Relaxed structures from a DFT study of Co(acac)2 adsorbed on Co/Si-terminated CoSi(100) precovered with 14.1 Si per nm²

They can include metastable forms and reference structures, such as a clean host or a free molecule. Learned potentials proposed many of the starting structures, and made any amorphous part.

A slab (C10Co65H14O4Si86), relaxed in rev-vdW-DF2 with the first 64 atoms held:
179
Lattice="12.4992 0 0 0 12.4992 0 0 0 27.5" pbc="T T F"
Co 0 2.219 6
Co 6.25 2.219 6
Co 3.125 5.344 6
Co 9.374 5.344 6
Co 0 8.469 6
Co 6.25 8.469 6
Co 3.125 11.594 6
Co 9.374 11.594 6
Si 0.983 0 6.055
Si 7.232 0 6.055
Si 4.107 3.125 6.055
Si 10.357 3.125 6.055
Si 0.983 6.25 6.055
Si 7.232 6.25 6.055
Si 4.107 9.374 6.055
Si 10.357 9.374 6.055
Si 4.687 0.58 6.874
Si 10.937 0.58 6.874
Co 2.468 1.562 6.929
Co 8.718 1.562 6.929
Si 1.562 3.704 6.874
Si 7.812 3.704 6.874
Co 5.593 4.687 6.929
Co 11.842 4.687 6.929
Si 4.687 6.829 6.874
Si 10.937 6.829 6.874
Co 2.468 7.812 6.929
Co 8.718 7.812 6.929
Si 1.562 9.954 6.874
Si 7.812 9.954 6.874
Co 5.593 10.937 6.929
Co 11.842 10.937 6.929
Co 4.687 2.468 8.21
Co 10.937 2.468 8.21
Co 1.562 5.593 8.21
Co 7.812 5.593 8.21
Co 4.687 8.718 8.21
Co 10.937 8.718 8.21
Co 1.562 11.842 8.21
Co 7.812 11.842 8.21
Si 0.58 1.562 8.264
Si 6.829 1.562 8.264
Si 3.704 4.687 8.264
Si 9.954 4.687 8.264
Si 0.58 7.812 8.264
Si 6.829 7.812 8.264
Si 3.704 10.937 8.264
Si 9.954 10.937 8.264
Co 5.344 0 9.138
Co 11.594 0 9.138
Si 3.125 0.983 9.084
Si 9.374 0.983 9.084
Co 2.219 3.125 9.138
Co 8.469 3.125 9.138
Si 0 4.107 9.084
Si 6.25 4.107 9.084
Co 5.344 6.25 9.138
Co 11.594 6.25 9.138
Si 3.125 7.232 9.084
Si 9.374 7.232 9.084
Co 2.219 9.374 9.138
Co 8.469 9.374 9.138
Si 0 10.357 9.084
Si 6.25 10.357 9.084
Co 0.02 2.22 10.419
Co 6.252 2.217 10.409
Co 3.1 5.335 10.431
Co 9.394 5.351 10.442
Co 0.023 8.471 10.43
Co 6.254 8.461 10.406
Co 3.112 11.582 10.435
Co 9.381 11.592 10.438
Si 4.102 3.115 10.463
Si 10.376 3.156 10.477
Si 0.961 6.245 10.525
Si 7.251 6.25 10.489
Si 4.101 9.381 10.482
Si 10.364 9.397 10.474
Si 0.97 12.481 10.503
Si 7.244 12.488 10.489
Si 4.691 0.578 11.264
Si 10.942 0.572 11.298
Co 2.464 1.538 11.338
Co 8.726 1.577 11.308
Si 1.556 3.696 11.312
Si 7.836 3.752 11.257
Co 5.609 4.686 11.304
Si 4.698 6.803 11.253
Si 10.95 6.819 11.312
Co 8.71 7.829 11.323
Si 1.569 9.942 11.318
Si 7.804 9.987 11.277
Co 5.593 10.932 11.349
Co 11.855 4.702 11.425
Co 2.437 7.814 11.378
Co 11.833 10.952 11.394
Co 4.706 2.455 12.612
Co 10.958 2.451 12.57
Si 3.685 4.654 12.633
Co 4.675 8.614 12.563
Co 10.955 8.704 12.559
Si 0.575 1.588 12.731
Si 6.847 1.597 12.651
Co 7.874 5.643 12.723
Si 6.811 7.838 12.701
Co 1.518 11.749 12.705
Co 7.853 11.879 12.729
Co 1.535 5.539 12.766
Si 0.591 7.855 12.807
Si 3.719 10.937 12.769
Si 9.982 10.946 12.847
Si 10.01 4.694 12.872
Si 3.105 0.811 13.426
Co 8.428 3.127 13.448
Si 6.325 3.983 13.393
Si 3.189 7.049 13.427
Co 5.361 0.055 13.502
Si 9.384 1.012 13.472
Si 9.385 7.278 13.483
Co 8.399 9.383 13.467
Si 6.243 10.289 13.522
Co 2.303 3.02 13.554
Co 5.359 6.127 13.626
Si 12.417 10.213 13.608
Co 11.554 0.049 13.731
Si 12.478 3.891 13.651
Co 11.557 6.29 13.74
Co 2.398 9.314 13.788
Si 4.356 4.029 14.918
Si 4.519 9.554 14.939
Si 1.055 12.458 14.917
Si 7.108 0.148 14.977
Si 1.003 6.109 14.996
Si 7.213 6.34 15.002
Si 4.823 1.599 15.051
Si 8.501 4.393 15.29
Si 8.415 10.686 15.277
Si 4.788 7.246 15.493
Si 10.825 1.298 15.614
Si 8.514 2.002 15.614
Si 1.785 3.902 15.595
Si 10.781 7.51 15.636
Si 2.4 7.842 15.595
Si 8.49 8.275 15.633
Si 2.487 1.655 15.73
Si 10.715 5.192 15.706
Si 1.581 10.311 15.692
Si 10.621 11.488 15.697
Si 11.915 9.582 15.985
Si 12.026 3.307 16.081
H 4.144 11.501 16.575
C 4.166 10.408 16.729
O 2.717 8.457 17.221
C 2.771 9.931 17.19
H 6.226 11.956 17.623
Co 4.31 7.328 17.748
C 5.239 10.032 17.659
H 7.463 4.014 18.003
O 5.403 8.841 18.042
O 3.057 6.035 18.104
O 5.772 6.35 18.285
C 6.138 11.068 18.263
H 1.205 4.383 18.502
H 7.13 10.647 18.475
C 3.299 4.877 18.623
C 2.359 10.451 18.552
H 2.391 11.553 18.558
C 5.75 5.115 18.652
C 4.582 4.359 18.82
H 1.333 10.131 18.789
C 7.096 4.507 18.921
H 2.25 3.038 19.066
C 2.089 4.124 19.101
H 4.676 3.341 19.197
H 7.818 5.288 19.193
H 5.688 11.385 19.222
H 3.029 10.075 19.344
H 7.045 3.745 19.71
H 1.882 4.41 20.146

A slab (C10Co65H14O4Si86), relaxed in rev-vdW-DF2 with the first 64 atoms held:
179
Lattice="12.4992 0 0 0 12.4992 0 0 0 27.5" pbc="T T F"
Co 0 2.219 6
Co 6.25 2.219 6
Co 3.125 5.344 6
Co 9.374 5.344 6
Co 0 8.469 6
Co 6.25 8.469 6
Co 3.125 11.594 6
Co 9.374 11.594 6
Si 0.983 0 6.055
Si 7.232 0 6.055
Si 4.107 3.125 6.055
Si 10.357 3.125 6.055
Si 0.983 6.25 6.055
Si 7.232 6.25 6.055
Si 4.107 9.374 6.055
Si 10.357 9.374 6.055
Si 4.687 0.58 6.874
Si 10.937 0.58 6.874
Co 2.468 1.562 6.929
Co 8.718 1.562 6.929
Si 1.562 3.704 6.874
Si 7.812 3.704 6.874
Co 5.593 4.687 6.929
Co 11.842 4.687 6.929
Si 4.687 6.829 6.874
Si 10.937 6.829 6.874
Co 2.468 7.812 6.929
Co 8.718 7.812 6.929
Si 1.562 9.954 6.874
Si 7.812 9.954 6.874
Co 5.593 10.937 6.929
Co 11.842 10.937 6.929
Co 4.687 2.468 8.21
Co 10.937 2.468 8.21
Co 1.562 5.593 8.21
Co 7.812 5.593 8.21
Co 4.687 8.718 8.21
Co 10.937 8.718 8.21
Co 1.562 11.842 8.21
Co 7.812 11.842 8.21
Si 0.58 1.562 8.264
Si 6.829 1.562 8.264
Si 3.704 4.687 8.264
Si 9.954 4.687 8.264
Si 0.58 7.812 8.264
Si 6.829 7.812 8.264
Si 3.704 10.937 8.264
Si 9.954 10.937 8.264
Co 5.344 0 9.138
Co 11.594 0 9.138
Si 3.125 0.983 9.084
Si 9.374 0.983 9.084
Co 2.219 3.125 9.138
Co 8.469 3.125 9.138
Si 0 4.107 9.084
Si 6.25 4.107 9.084
Co 5.344 6.25 9.138
Co 11.594 6.25 9.138
Si 3.125 7.232 9.084
Si 9.374 7.232 9.084
Co 2.219 9.374 9.138
Co 8.469 9.374 9.138
Si 0 10.357 9.084
Si 6.25 10.357 9.084
Co 0.006 2.213 10.419
Co 6.244 2.225 10.438
Co 3.139 5.329 10.445
Co 9.363 5.33 10.44
Co 0.022 8.461 10.409
Co 6.261 8.464 10.415
Co 3.104 11.585 10.419
Co 9.386 11.606 10.436
Si 7.239 0.012 10.486
Si 4.103 3.137 10.518
Si 10.352 3.136 10.466
Si 0.99 6.24 10.485
Si 7.238 6.207 10.516
Si 4.111 9.37 10.461
Si 10.371 9.399 10.47
Si 0.961 12.488 10.495
Si 4.679 0.577 11.274
Si 10.947 0.57 11.303
Co 2.445 1.562 11.327
Co 8.706 1.591 11.329
Si 1.569 3.699 11.297
Si 7.8 3.778 11.338
Co 11.846 4.71 11.332
Si 4.703 6.819 11.279
Si 10.945 6.82 11.286
Co 2.481 7.792 11.33
Co 8.722 7.768 11.349
Si 1.556 9.927 11.295
Si 7.842 9.98 11.258
Co 5.597 10.953 11.322
Co 5.631 4.67 11.395
Co 11.836 10.946 11.391
Co 10.979 8.695 12.549
Co 10.922 2.47 12.578
Co 4.725 8.73 12.608
Si 3.665 10.924 12.631
Si 0.53 1.588 12.745
Si 6.812 1.608 12.734
Co 4.654 2.354 12.698
Si 9.985 4.697 12.734
Co 1.555 5.538 12.665
Si 0.599 7.829 12.735
Si 6.863 7.836 12.684
Co 1.504 11.762 12.681
Co 7.86 11.887 12.673
Si 3.738 4.638 12.885
Si 10.017 10.948 12.878
Co 7.857 5.668 13.172
Si 3 0.858 13.414
Si 9.391 0.963 13.445
Si 3.132 7.071 13.413
Co 8.456 9.383 13.441
Si 6.338 10.239 13.39
Co 8.464 3.099 13.486
Si 12.418 3.984 13.496
Co 5.32 6.321 13.486
Si 9.481 7.284 13.525
Co 2.289 9.283 13.55
Co 2.125 3.056 13.565
Si 12.491 10.164 13.597
Co 11.568 0.054 13.733
Si 6.19 4.069 13.662
Co 11.647 6.247 13.709
Co 5.298 12.359 13.694
Si 1.179 6.124 14.92
Si 1.072 12.42 14.913
Si 4.813 8.044 14.99
Si 4.272 10.444 14.952
Si 7.214 12.489 14.954
Si 4.649 1.496 15.084
Si 8.684 4.627 15.118
Si 6.81 6.724 15.238
Si 8.56 10.618 15.341
Si 8.447 1.958 15.532
Si 10.845 1.368 15.603
Si 1.334 3.804 15.596
Si 8.555 8.288 15.597
Si 1.759 10.182 15.619
Si 2.397 1.706 15.719
Si 10.903 5.099 15.679
Si 10.868 7.433 15.676
Si 2.513 7.943 15.712
Si 5.885 3.289 15.846
Si 10.706 11.521 15.751
Si 11.976 9.572 15.923
H 4.51 5.414 16.596
O 7.837 4.676 16.679
Si 11.881 3.23 16.793
C 6.699 5.632 16.857
C 5.369 4.826 16.957
Co 7.498 2.838 17.332
O 6.915 1.118 17.791
H 6.931 10.956 17.948
H 7.924 7.008 18.008
C 6.993 6.433 18.118
H 3.031 4.078 18.346
C 5.16 4.2 18.276
H 6.171 7.141 18.313
C 7.465 0.389 18.705
O 8.915 2.959 18.658
O 6.067 3.474 18.744
C 6.815 11.541 18.876
C 3.865 4.375 19.006
H 7.11 5.765 18.985
H 5.735 11.672 19.041
H 3.706 5.438 19.248
C 9.227 1.999 19.437
C 8.564 0.752 19.487
H 11.31 2.346 19.724
H 7.249 10.977 19.71
H 3.847 3.771 19.92
H 8.925 0.02 20.207
C 10.403 2.25 20.343
H 10.268 3.209 20.864
H 10.547 1.447 21.075

A slab (C10Co65H14O4Si86), relaxed in rev-vdW-DF2 with the first 64 atoms held:
179
Lattice="12.4992 0 0 0 12.4992 0 0 0 27.5" pbc="T T F"
Co 0 2.219 6
Co 6.25 2.219 6
Co 3.125 5.344 6
Co 9.374 5.344 6
Co 0 8.469 6
Co 6.25 8.469 6
Co 3.125 11.594 6
Co 9.374 11.594 6
Si 0.983 0 6.055
Si 7.232 0 6.055
Si 4.107 3.125 6.055
Si 10.357 3.125 6.055
Si 0.983 6.25 6.055
Si 7.232 6.25 6.055
Si 4.107 9.374 6.055
Si 10.357 9.374 6.055
Si 4.687 0.58 6.874
Si 10.937 0.58 6.874
Co 2.468 1.562 6.929
Co 8.718 1.562 6.929
Si 1.562 3.704 6.874
Si 7.812 3.704 6.874
Co 5.593 4.687 6.929
Co 11.842 4.687 6.929
Si 4.687 6.829 6.874
Si 10.937 6.829 6.874
Co 2.468 7.812 6.929
Co 8.718 7.812 6.929
Si 1.562 9.954 6.874
Si 7.812 9.954 6.874
Co 5.593 10.937 6.929
Co 11.842 10.937 6.929
Co 4.687 2.468 8.21
Co 10.937 2.468 8.21
Co 1.562 5.593 8.21
Co 7.812 5.593 8.21
Co 4.687 8.718 8.21
Co 10.937 8.718 8.21
Co 1.562 11.842 8.21
Co 7.812 11.842 8.21
Si 0.58 1.562 8.264
Si 6.829 1.562 8.264
Si 3.704 4.687 8.264
Si 9.954 4.687 8.264
Si 0.58 7.812 8.264
Si 6.829 7.812 8.264
Si 3.704 10.937 8.264
Si 9.954 10.937 8.264
Co 5.344 0 9.138
Co 11.594 0 9.138
Si 3.125 0.983 9.084
Si 9.374 0.983 9.084
Co 2.219 3.125 9.138
Co 8.469 3.125 9.138
Si 0 4.107 9.084
Si 6.25 4.107 9.084
Co 5.344 6.25 9.138
Co 11.594 6.25 9.138
Si 3.125 7.232 9.084
Si 9.374 7.232 9.084
Co 2.219 9.374 9.138
Co 8.469 9.374 9.138
Si 0 10.357 9.084
Si 6.25 10.357 9.084
Co 0.003 2.214 10.413
Co 6.259 2.227 10.418
Co 3.123 5.333 10.433
Co 9.386 5.344 10.442
Co 0.021 8.465 10.42
Co 6.252 8.46 10.425
Co 3.107 11.571 10.431
Co 9.376 11.6 10.439
Si 7.239 0 10.492
Si 4.109 3.133 10.45
Si 10.363 3.145 10.477
Si 0.982 6.245 10.51
Si 7.248 6.244 10.495
Si 4.107 9.358 10.481
Si 10.365 9.399 10.476
Si 0.96 12.481 10.494
Si 4.683 0.547 11.258
Si 10.934 0.57 11.31
Co 2.455 1.544 11.302
Co 8.71 1.587 11.329
Si 1.56 3.7 11.283
Si 7.827 3.75 11.288
Si 4.698 6.808 11.283
Si 10.951 6.825 11.31
Co 8.717 7.811 11.332
Si 1.555 9.941 11.305
Si 7.814 9.983 11.276
Co 5.623 4.702 11.362
Co 11.865 4.699 11.375
Co 2.484 7.799 11.36
Co 5.588 10.935 11.35
Co 11.826 10.948 11.388
Co 4.698 2.375 12.55
Co 10.93 2.461 12.586
Co 4.721 8.609 12.649
Co 10.955 8.72 12.569
Si 0.558 1.6 12.715
Si 6.827 1.569 12.697
Si 3.712 4.649 12.687
Co 1.574 5.543 12.714
Si 6.85 7.767 12.736
Si 0.589 7.883 12.74
Si 3.69 10.921 12.681
Co 1.503 11.786 12.684
Co 7.823 11.882 12.715
Si 10.034 4.687 12.787
Co 7.87 5.599 12.792
Si 9.99 10.942 12.871
Si 3.057 0.844 13.408
Si 9.367 0.984 13.464
Co 2.282 3.022 13.454
Co 8.38 3.146 13.52
Si 6.238 3.973 13.478
Si 3.143 7.118 13.499
Si 9.405 7.268 13.49
Co 8.396 9.384 13.459
Si 6.26 10.239 13.454
Si 0.014 3.955 13.566
Co 2.286 9.347 13.557
Si 12.456 10.207 13.643
Co 5.283 0.008 13.735
Co 11.554 0.066 13.703
Co 5.34 6.132 13.702
Co 11.598 6.345 13.704
Si 1.069 0.044 14.893
Si 4.639 2.13 14.853
Si 1.106 6.332 14.926
Si 7.182 0.097 15.029
Si 8.52 4.801 15.014
Si 4.782 8.477 15.043
Si 4.262 10.874 15.132
Si 4.533 4.665 15.332
Si 8.511 10.673 15.324
Si 2.091 4.199 15.389
Si 6.561 7.035 15.512
Si 10.806 1.365 15.583
Si 8.474 2.044 15.551
Si 10.87 7.594 15.603
Si 8.541 8.322 15.589
Si 1.767 10.322 15.584
Si 2.389 1.863 15.696
Si 10.724 5.283 15.682
Si 10.694 11.526 15.668
Si 2.514 8.081 15.763
Si 12.122 3.417 15.86
Si 12.015 9.66 16.061
O 7.554 4.72 16.484
C 6.628 5.739 16.981
C 5.269 5.068 17.146
Co 7.933 3.119 17.537
H 4.535 5.788 17.549
O 6.066 2.885 17.831
C 5.188 3.792 17.869
O 9.554 3.834 18.05
H 8.167 6.754 18.131
H 3.07 3.995 18.268
C 7.175 6.301 18.287
O 8.123 1.523 18.44
H 9.142 11.509 18.459
H 11.765 4.923 18.598
C 3.963 3.512 18.692
H 6.495 7.072 18.681
H 3.8 2.431 18.784
C 10.449 3.225 18.757
C 9.231 1.087 18.93
H 7.281 5.504 19.044
C 10.385 1.867 19.093
C 11.557 4.095 19.289
C 9.205 12.146 19.358
H 12.472 3.515 19.464
H 11.243 1.419 19.592
H 4.127 3.935 19.7
H 10.102 11.867 19.922
H 8.305 11.949 19.958
H 11.238 4.528 20.252

A slab (C10Co65H14O4Si86), relaxed in rev-vdW-DF2 with the first 64 atoms held:
179
Lattice="12.4992 0 0 0 12.4992 0 0 0 27.5" pbc="T T F"
Co 0 2.219 6
Co 6.25 2.219 6
Co 3.125 5.344 6
Co 9.374 5.344 6
Co 0 8.469 6
Co 6.25 8.469 6
Co 3.125 11.594 6
Co 9.374 11.594 6
Si 0.983 0 6.055
Si 7.232 0 6.055
Si 4.107 3.125 6.055
Si 10.357 3.125 6.055
Si 0.983 6.25 6.055
Si 7.232 6.25 6.055
Si 4.107 9.374 6.055
Si 10.357 9.374 6.055
Si 4.687 0.58 6.874
Si 10.937 0.58 6.874
Co 2.468 1.562 6.929
Co 8.718 1.562 6.929
Si 1.562 3.704 6.874
Si 7.812 3.704 6.874
Co 5.593 4.687 6.929
Co 11.842 4.687 6.929
Si 4.687 6.829 6.874
Si 10.937 6.829 6.874
Co 2.468 7.812 6.929
Co 8.718 7.812 6.929
Si 1.562 9.954 6.874
Si 7.812 9.954 6.874
Co 5.593 10.937 6.929
Co 11.842 10.937 6.929
Co 4.687 2.468 8.21
Co 10.937 2.468 8.21
Co 1.562 5.593 8.21
Co 7.812 5.593 8.21
Co 4.687 8.718 8.21
Co 10.937 8.718 8.21
Co 1.562 11.842 8.21
Co 7.812 11.842 8.21
Si 0.58 1.562 8.264
Si 6.829 1.562 8.264
Si 3.704 4.687 8.264
Si 9.954 4.687 8.264
Si 0.58 7.812 8.264
Si 6.829 7.812 8.264
Si 3.704 10.937 8.264
Si 9.954 10.937 8.264
Co 5.344 0 9.138
Co 11.594 0 9.138
Si 3.125 0.983 9.084
Si 9.374 0.983 9.084
Co 2.219 3.125 9.138
Co 8.469 3.125 9.138
Si 0 4.107 9.084
Si 6.25 4.107 9.084
Co 5.344 6.25 9.138
Co 11.594 6.25 9.138
Si 3.125 7.232 9.084
Si 9.374 7.232 9.084
Co 2.219 9.374 9.138
Co 8.469 9.374 9.138
Si 0 10.357 9.084
Si 6.25 10.357 9.084
Co 0.01 2.221 10.427
Co 6.264 2.215 10.406
Co 3.115 5.335 10.43
Co 9.392 5.34 10.434
Co 0.019 8.463 10.425
Co 6.256 8.47 10.42
Co 3.102 11.574 10.43
Co 9.393 11.612 10.444
Si 7.245 0.011 10.483
Si 4.105 3.13 10.465
Si 10.365 3.147 10.488
Si 0.97 6.234 10.505
Si 7.251 6.248 10.476
Si 4.105 9.371 10.474
Si 10.376 9.402 10.481
Si 0.964 12.486 10.514
Si 4.681 0.548 11.254
Si 10.965 0.575 11.307
Co 8.706 1.596 11.342
Si 1.573 3.684 11.309
Si 7.816 3.733 11.28
Co 5.592 4.707 11.324
Si 10.953 6.816 11.303
Si 4.697 6.851 11.261
Co 2.471 7.794 11.338
Co 8.732 7.824 11.313
Si 1.549 9.938 11.316
Si 7.836 9.995 11.257
Co 5.597 10.949 11.328
Co 2.436 1.55 11.356
Co 11.834 4.696 11.42
Co 11.845 10.949 11.409
Co 4.675 2.361 12.521
Co 10.956 2.452 12.605
Co 4.718 8.722 12.637
Co 10.969 8.695 12.584
Si 6.793 1.571 12.739
Si 3.719 4.708 12.729
Co 1.535 5.506 12.698
Co 7.843 5.605 12.675
Si 6.859 7.813 12.7
Si 3.675 10.938 12.662
Co 1.515 11.778 12.732
Co 7.854 11.885 12.689
Si 0.588 1.585 12.78
Si 0.583 7.834 12.758
Si 9.979 4.68 12.863
Si 10.022 10.93 12.868
Si 9.41 0.956 13.411
Si 6.249 4.047 13.432
Si 3.115 7.07 13.414
Co 8.448 9.368 13.436
Si 6.333 10.236 13.395
Si 3.128 0.855 13.475
Co 5.359 6.288 13.508
Si 9.396 7.24 13.451
Co 8.368 3.122 13.571
Si 12.484 3.939 13.605
Co 2.289 9.281 13.567
Co 2.373 3.075 13.677
Si 12.478 10.154 13.698
Co 11.559 0.04 13.786
Co 11.578 6.281 13.762
Co 5.294 12.404 13.801
Si 4.472 3.486 14.82
Si 1.123 6.083 14.93
Si 4.307 10.324 14.944
Si 1.116 12.443 14.961
Si 7.244 12.379 14.954
Si 4.778 7.899 15.058
Si 8.272 4.652 15.224
Si 6.8 6.564 15.368
Si 8.582 10.523 15.379
Si 8.357 1.851 15.49
Si 4.994 1.371 15.632
Si 10.894 7.574 15.596
Si 8.54 8.207 15.579
Si 1.819 10.184 15.635
Si 10.662 1.193 15.721
Si 1.51 3.799 15.715
Si 10.537 5.267 15.703
Si 2.459 7.892 15.684
Si 10.769 11.38 15.704
Si 2.565 1.66 15.785
Si 11.759 3.288 15.9
Si 12.091 9.554 16.232
O 4.634 4.228 16.497
O 7.408 4.041 16.64
C 7.421 2.64 17.026
C 5.935 2.227 17.233
Co 6.065 5.192 17.396
C 5.084 3.444 17.571
H 5.89 1.53 18.085
O 4.747 6.275 18.104
H 9.227 2.898 18.21
C 8.21 2.491 18.323
O 7.449 5.87 18.4
H 3.4 8.649 18.409
H 8.291 1.428 18.598
H 3.45 2.441 18.559
C 4.111 3.316 18.708
H 3.488 4.216 18.786
H 9.376 7.662 18.829
C 4.955 7.267 18.898
H 7.708 3.035 19.141
C 7.389 6.94 19.12
C 3.725 8.044 19.274
C 6.214 7.649 19.384
H 2.9 7.356 19.507
H 4.655 3.167 19.653
C 8.714 7.39 19.668
H 6.274 8.529 20.021
H 3.908 8.711 20.125
H 9.198 6.561 20.205
H 8.61 8.252 20.337
